PW91 gives NbTiSr$_2$O$_6$ (P4/mmm) (remark: doubtful: it includes the strain energy of another functional's geometry) a formation energy of -3.12 eV/atom. PBE+U predicts that La3CoSnO8 (Cmcm) has a formation energy of -2.94 eV/atom.